DFT-r2SCAN gives Li<sub>7</sub>O<sub>6</sub>Ta (#146) (-1.2% uniaxial strain along [0001]) a calculated energy gap of 5.01 eV.

DFT-HSE06 gives Y2HfZrN2O4 (C2) a calculated energy gap of 3.62 eV.